At the rVV10 level, NbTe2IBr in No. 2 shows a volume of 31 A^3/atom.